We ran r2SCAN+rVV10 on monoclinic Nb$_2$O$_5$ (niobia) (space group P2$_1$/m) and found that its DOS effective mass m*$_{DOS}$ (holes) is 3.9 m₀, its effective density of states in the valence band at 300 K is 1.9e+20 cm⁻³ and its valence-band separation E$_{v1}$ − E$_{v2}$ is 0.00 eV.
We ran r2SCAN+rVV10 on Sb3O6TeCl (space group Cm) and found that its DOS effective mass m*$_{DOS}$ (holes) is 1.5 m₀, its effective density of states in the valence band at 300 K is 4.7e+19 cm⁻³ and its valence-band separation E$_{v1}$ − E$_{v2}$ is 0.44 eV.
When orthorhombic V(CN$_2$)F (space group Cmcm) is calculated with r2SCAN+rVV10, the DOS effective mass m*$_{DOS}$ (holes) is 3.2 m₀, the effective density of states in the valence band at 300 K is 1.4e+20 cm⁻³ and the energy separation to the next valence band of the same spin is 0.18 eV.
When ThI2Cl2 (space group C2/m) is calculated with r2SCAN+rVV10, the DOS effective mass m*$_{DOS}$ (holes) is 2.8 m₀, the effective density of states in the valence band at 300 K is 1.2e+20 cm⁻³ and the valence-band separation E$_{v1}$ − E$_{v2}$ is 0.05 eV.
When monoclinic AgCdCl$_4$ (space group P2$_1$/c) is calculated with r2SCAN+rVV10, the DOS effective mass m*$_{DOS}$ (holes) is 6.7 m₀, the effective density of states in the valence band at 300 K is 4.4e+20 cm⁻³ and the energy separation to the next valence band of the same spin is 0.00 eV.
We ran r2SCAN+rVV10 on monoclinic Sn$_2$NbCl$_8$ (space group C2/m) and found that its DOS effective mass m*$_{DOS}$ (holes) is 3.7 m₀, its effective density of states in the valence band at 300 K is 1.8e+20 cm⁻³ and its energy separation to the next valence band of the same spin is 1.49 eV.
When orthorhombic LiSbOS (space group Pca2$_1$) is calculated with r2SCAN+rVV10, the DOS effective mass m*$_{DOS}$ (holes) is 1.7 m₀, the effective density of states in the valence band at 300 K is 5.4e+19 cm⁻³ and the valence-band separation E$_{v1}$ − E$_{v2}$ is 0.00 eV.
We ran r2SCAN+rVV10 on triclinic C$_7$H$_9$N$_2$NaO$_6$ (space group P$\bar{1}$) and found that its DOS effective mass m*$_{DOS}$ (holes) is 8.1 m₀, its effective density of states in the valence band at 300 K is 5.8e+20 cm⁻³ and its valence-band separation E$_{v1}$ − E$_{v2}$ is 0.62 eV.
When monoclinic Cs(NH$_3$)$_2$Cl (space group C2/c) is calculated with r2SCAN+rVV10, the DOS effective mass m*$_{DOS}$ (holes) is 12 m₀, the effective density of states in the valence band at 300 K is 1.1e+21 cm⁻³ and the valence-band separation E$_{v1}$ − E$_{v2}$ is 0.00 eV.
We ran r2SCAN+rVV10 on monoclinic ErIBr$_2$ (space group C2/m) and found that its DOS effective mass m*$_{DOS}$ (holes) is 1.6 m₀, its effective density of states in the valence band at 300 K is 4.9e+19 cm⁻³ and its valence-band separation E$_{v1}$ − E$_{v2}$ is 0.07 eV.
We ran r2SCAN+rVV10 on C6H5AgN2S (space group P2_12_12_1, #19) and found that its DOS effective mass m*$_{DOS}$ (holes) is 2.6 m₀, its effective density of states in the valence band at 300 K is 1.1e+20 cm⁻³ and its valence-band separation E$_{v1}$ − E$_{v2}$ is 0.00 eV.
When NH4SmHP3O10 (space group P-1) is calculated with r2SCAN+rVV10, the DOS effective mass m*$_{DOS}$ (holes) is 5.6 m₀, the effective density of states in the valence band at 300 K is 3.3e+20 cm⁻³ and the valence-band separation E$_{v1}$ − E$_{v2}$ is 0.05 eV.
We ran r2SCAN+rVV10 on SnN2S2 (space group C2/m) and found that its DOS effective mass m*$_{DOS}$ (holes) is 5.7 m₀, its effective density of states in the valence band at 300 K is 3.4e+20 cm⁻³ and its valence-band separation E$_{v1}$ − E$_{v2}$ is 0.05 eV.
When CaTe2F10 (space group C2/c) is calculated with r2SCAN+rVV10, the DOS effective mass m*$_{DOS}$ (holes) is 6.1 m₀, the effective density of states in the valence band at 300 K is 3.7e+20 cm⁻³ and the valence-band separation E$_{v1}$ − E$_{v2}$ is 0.00 eV.
We ran r2SCAN+rVV10 on monoclinic GaSe (gallium monoselenide) (space group C2/m) and found that its DOS effective mass m*$_{DOS}$ (holes) is 0.60 m₀, its effective density of states in the valence band at 300 K is 1.2e+19 cm⁻³ and its valence-band separation E$_{v1}$ − E$_{v2}$ is 1.07 eV.
We ran r2SCAN+rVV10 on monoclinic C$_{14}$H$_{14}$CdN$_6$O$_3$S$_2$ (space group C2/c) and found that its DOS effective mass m*$_{DOS}$ (holes) is 13 m₀, its effective density of states in the valence band at 300 K is 1.2e+21 cm⁻³ and its valence-band separation E$_{v1}$ − E$_{v2}$ is 0.00 eV.
When monoclinic Cu$_2$SnTe$_2$ (space group C2/c) is calculated with r2SCAN+rVV10, the DOS effective mass m*$_{DOS}$ (holes) is 0.33 m₀, the effective density of states in the valence band at 300 K is 4.8e+18 cm⁻³ and the valence-band separation E$_{v1}$ − E$_{v2}$ is 0.36 eV.
When orthorhombic YAlSe$_3$ (space group Ama2) is calculated with r2SCAN+rVV10, the DOS effective mass m*$_{DOS}$ (holes) is 1.8 m₀, the effective density of states in the valence band at 300 K is 6.2e+19 cm⁻³ and the valence-band separation E$_{v1}$ − E$_{v2}$ is 0.00 eV.
We ran r2SCAN+rVV10 on FeSb2Se4 (space group C2/m) and found that its DOS effective mass m*$_{DOS}$ (holes) is 3.9 m₀, its effective density of states in the valence band at 300 K is 1.9e+20 cm⁻³ and its energy separation to the next valence band of the same spin is 0.19 eV.
When orthorhombic Zn$_2$(TeO$_3$)Br$_2$ (space group Pccn) is calculated with r2SCAN+rVV10, the DOS effective mass m*$_{DOS}$ (holes) is 10 m₀, the effective density of states in the valence band at 300 K is 8.5e+20 cm⁻³ and the valence-band separation E$_{v1}$ − E$_{v2}$ is 0.00 eV.
We ran r2SCAN+rVV10 on orthorhombic LuScS$_2$Br$_2$ (space group Pmm2) and found that its DOS effective mass m*$_{DOS}$ (holes) is 1.2 m₀, its effective density of states in the valence band at 300 K is 3.3e+19 cm⁻³ and its valence-band separation E$_{v1}$ − E$_{v2}$ is 0.00 eV.
When Ca2(O2)Br2 (space group C2/m) is calculated with r2SCAN+rVV10, the DOS effective mass m*$_{DOS}$ (holes) is 2.9 m₀, the effective density of states in the valence band at 300 K is 1.3e+20 cm⁻³ and the valence-band separation E$_{v1}$ − E$_{v2}$ is 0.02 eV.
We ran r2SCAN+rVV10 on monoclinic C$_2$H$_4$CdIN$_5$ (space group P2$_1$/c) and found that its DOS effective mass m*$_{DOS}$ (holes) is 9.2 m₀, its effective density of states in the valence band at 300 K is 7e+20 cm⁻³ and its valence-band separation E$_{v1}$ − E$_{v2}$ is 0.00 eV.
We ran r2SCAN+rVV10 on triclinic MnN$_2$S$_2$ (space group P$\bar{1}$) and found that its DOS effective mass m*$_{DOS}$ (holes) is 1.6 m₀, its effective density of states in the valence band at 300 K is 4.8e+19 cm⁻³ and its energy separation to the next valence band of the same spin is 0.02 eV.